Within rev-vdW-DF2, a single Ge-for-Al substitution in the surface plane of IrAl(110) with mixed Al/Ir termination is found to have a vertical position of Ge above the clean surface's outermost atoms of 0.26 Å, a Ge displacement from the ideal lattice site of 0.26 Å, a closest germanium–iridium contact distance of 2.60 Å, a closest germanium–aluminum contact distance of 3.08 Å, a Bader effective charge of Ge of 0.38 e and a max. host atom displacement of 0.07 Å.
Within harmonic transition-state theory on rev-vdW-DF2, CH$_2$C(CH)CH$_2$(a) → CH$_2$C(C)CH$_2$(a) + H(a) on the Mo(111) facet (remark: this method missed its lab check on barriers) is found to have a decadic logarithm of the forward rate coefficient in s⁻¹ at 200 °C of 10.8, a decadic logarithm of the forward rate coefficient in s⁻¹ at 300 °C of 11.2, a decadic logarithm of the forward rate coefficient in s⁻¹ at 400 °C of 11.4 and a lg(k$_{rev}$/s⁻¹) at 300 °C, site-normalised, unit coverages of 5.6.
Within LAK on r2SCAN geometries, a Zn atom (bonded to 4 O; 3.39 Å from the defect) at an O vacancy (charge 0; the missing O was bonded to 4 Zn; nearest metals Zn at 1.6 Å, Zn at 1.7 Å, Zn at 1.8 Å, Zn at 1.9 Å and Zn at 2.7 Å) in amorphous phase of In-Ga-Zn-O with 1:3:6 cation stoichiometry (remark: such values missed their lab check; a learned potential made the glass) is found to have a ⁶⁷Zn quadrupole coupling C_Q (eQV_zz/h) of 22.7 MHz.
Within optB88-vdW//rev-vdW-DF2, CH$_3$NCH$_2$ on Si-terminated MnP-type RhSi(011), axes b < a < c (remark: the same calculation in rev-vdW-DF2 missed its lab check) is found to have an E$_{ads}$ (negative if bound) of -1.50 eV and a formation energy relative to CH$_4$(g), NH$_3$(g) and H$_2$(g) of 1.55 eV.